Simulation summary

r2SCAN gives rhombohedral Ga7NP3As3 (space group R3m) (at 1.5 GPa) a change in volume of -1.685 %.

r2SCAN gives hexagonal W3N (space group P6_322) (at 3 GPa) a change in volume of -0.838 %.

HSE06 predicts that rhombohedral Ga4BP5 (space group R3m) (at 3 GPa) has a change in volume of -2.897 %.

r2SCAN gives rhombohedral TiMoSi6C8 (space group R3m) (at 20 GPa) a change in volume of -7.623 %.

HSE06 predicts that Ruddlesden-Popper Sr2SnO4 (space group I4/mmm) (at 1.5 GPa) has a change in volume of -1.164 %.

r2SCAN predicts that La4RhAu2In (space group R-3m) (at 4.5 GPa) has a change in volume of -5.647 %.

r2SCAN+rVV10 gives MoReS4 (space group P-6m2) (at 1.5 GPa) a change in volume of -3.007 %.

r2SCAN gives rhombohedral Ge7Si6C3 (space group R3m) (at 12 GPa) a change in volume of -9.685 %.

r2SCAN gives stannite copper zinc germanium selenide (at 2 GPa) a change in volume of -2.699 %.

PBEsol predicts that MnPtCu2 (space group P4/mmm) (at 7.5 GPa) has a change in volume of -3.695 %.

r2SCAN predicts that tetragonal ordered Cd0.5Hg0.5Se (space group P4/mmm) (at 0.5 GPa) has a change in volume of -0.752 %.

r2SCAN gives tetragonal ZrTiIr4Cu2 (space group P4/mmm) (at 4 GPa) a change in volume of -1.553 %.

HSE06 predicts that rhombohedral NiAg2Mn2O6 (space group R3) (at 6 GPa) has a change in volume of -4.267 %.

r2SCAN predicts that hexagonal Ag2PbSnO4 (space group P-6m2) (at 9 GPa) has a change in volume of -7.643 %.

r2SCAN predicts that monoclinic AgCu2S2O10 (space group C2/m) (at 7.5 GPa) has a change in volume of -10.91 %.

HSE06+D3 gives Hf2SnS2Se4 (space group P3m1) (at 3 GPa) a change in volume of -9.020 %.

r2SCAN predicts that trigonal Ba3FeSn2O9 (space group P-3m1) (at 2.5 GPa) has a change in volume of -1.548 %.

r2SCAN gives V2MoNi (space group P4/mmm) (at 6 GPa) a change in volume of -2.512 %.

r2SCAN predicts that rhombohedral GeBi2Se2Te2 (space group R-3m) (at 4 GPa) has a change in volume of -7.998 %.

HSE06 predicts that Sr2HfTiO6 (space group P4/mmm) (at 2.5 GPa) has a change in volume of -1.317 %.

r2SCAN+D3(BJ) predicts that h-ditungsten trinitride (at 4.5 GPa) has a change in volume of -3.799 %.

r2SCAN predicts that rhombohedral ZrMoCN (space group R3m) (at 12 GPa) has a change in volume of -3.822 %.

r2SCAN predicts that Pd2AgCu2In (space group P-6m2) (at 4 GPa) has a change in volume of -2.666 %.

r2SCAN gives trigonal Ti3SbO2 (space group P-3m1) (at 12 GPa) a change in volume of -6.004 %.